Computed values

MgCl2, sheet, -0.5% biaxial strain in its plane; GLLB-SC; average electron effective mass 0.42 mₑ
Ru-Pt compound Ru2Pt7 [P-31m, no. 162]; DFT-r2SCAN; C33 451.2 GPa; C44 97.13 GPa; ν (Hill average) 0.349; polycrystalline longitudinal sound velocity 4.608 km/s; speed of sound (shear waves, polycrystal) 2.219 km/s; Debye characteristic temperature from elastic data 301.9 K
Cu2AlBO4 [I-4, no. 82]; DFT-r2SCAN; calculated direct band gap 0.641 eV
CaSnC2O6 [R-3, no. 148], +3% biaxial strain in the (0001) plane; DFT-PBEsol; atomic volume 13 Å3/atom
Ti-Mo-Ru compound Ti2Mo2Ru [I4/mmm, no. 139]; DFT-PBEsol; C33 397.8 GPa; C44 91.72 GPa; ν (Hill average) 0.286; polycrystalline longitudinal sound velocity 6.520 km/s; speed of sound (shear waves, polycrystal) 3.570 km/s; Debye characteristic temperature from elastic data 482.4 K
CoNiGeSi3 [R3m, no. 160]; rVV10; near-Fermi-level density of states (DOS, window half-width ≈ 0.2 eV) 0.194 states/eV per atom
Ti-W-Al compound Ti2WAl2 [C2/m, no. 12], -1.2% biaxial strain in the (001) plane; rSCAN; near-Fermi-level density of states (DOS, window half-width ≈ 0.2 eV) 0.622 states/eV per atom
VWMoPd [I4mm]; DFT-r2SCAN; atomic volume 15 Å3/atom
Np-Pt-Sn compound Np2Pt2Sn [P4/mbm, no. 127]; DFT-PBEsol; atomic volume 21 Å3/atom
Hg2ZnS3 (mercury zinc sulfide) [P-3m1, no. 164]; DFT-HSE06; calculated band gap 0.0 eV
Co6CdCu2Si3 (cobalt cadmium copper silicide) [Cmmm, no. 65]; DFT-PBEsol; atomic volume 11 Å3/atom
ordered Hf0.8Ti0.2SSe [P3m1, no. 156]; r2SCANh (remark: doubtful: the run may have ended in a false, metastable or unconverged electronic or spin state); calculated band gap 0.6 eV
Na2SnBrI3 [I4mm, no. 107], at 1.5 GPa; DFT-r2SCAN; reciprocal of the direction-averaged inverse hole effective mass 0.097 mₑ
V-W-Fe compound V6WFe [Amm2, no. 38], -0.5% biaxial strain in the (001) plane; DFT-r2SCAN; near-Fermi-level density of states (DOS, window half-width ≈ 0.2 eV) 1.084 states/eV per atom; energy difference ΔE with respect to the unstrained lattice 0.588 meV per atom; mean in-plane normal stress in the tension-positive convention -1.106 GPa
SiP2O6F2 [P-3], +1.5% biaxial strain in the (0001) plane; rev-vdW-DF2 (remark: doubtful); reciprocal of the direction-averaged inverse hole effective mass 2.676 mₑ
Co-Ag-Cu compound CoAg2Cu2 [I4/mmm, no. 139], +2% biaxial strain in the (001) plane; DFT-PBEsol; atomic volume 13 Å3/atom
Sr3PbO4 [Pm-3m]; PBEsol+U; average electron effective mass 0.31 mₑ
C3F6 [P-1], at 1 GPa; HSE06+D3(BJ); calculated direct band gap 6.756 eV
Fe-Rh-Ni compound FeRhNi4 [Amm2, no. 38], +2% biaxial strain in the (001) plane; DFT-r2SCAN; near-Fermi-level density of states (DOS, window half-width ≈ 0.2 eV) 0.781 states/eV per atom; near-E_F spin polarization -68.99 %; max. atomic spin moment m_s 3.133 Bohr magnetons
MgSn3O4 (magnesium tin oxide) [P4mm, no. 99]; r2SCAN+rVV10; lattice constant a 3.820 Å; c lattice constant 19.00 Å; ρ_calc 5.322 g/cc; avg. NN distance r_NN 2.123 Å
NaLaZr2O6 (sodium lanthanum zirconium oxide) [R3, no. 146]; DFT-PBEsol; total (electronic + ionic) dielectric constant 33
Fe3GaN (iron gallium nitride) [Cmcm, no. 63]; DFT-r2SCAN; magnetic moment per atom 1.3 μ_B/atom
ordered K0.5Na0.5NbS3 [Cm, no. 8]; GAM; atomic volume 25 Å3/atom
MgMnCu2N (magnesium manganese copper nitride) [P4/mmm, no. 123]; DFT (LDA); near-Fermi-level density of states (DOS, window half-width ≈ 0.4 eV) 0.428 states/eV per atom; max. atomic spin moment m_s 2.334 Bohr magnetons